Calculated properties

| Crystal | Space group | Functional | Result |
|---|---|---|---|
| CeTe2 | Immm | r2SCAN+rVV10 | Ce-projected spin moment magnitude from a calculation with spin-orbit coupling 0.76 Bohr magnetons |
| Mn2Co4Sn2C | #139 | r²SCAN | Mn-projected spin moment magnitude from a calculation with spin-orbit coupling 3.12 Bohr magnetons; Co-projected spin moment magnitude from a calculation with spin-orbit coupling 1.08 Bohr magnetons |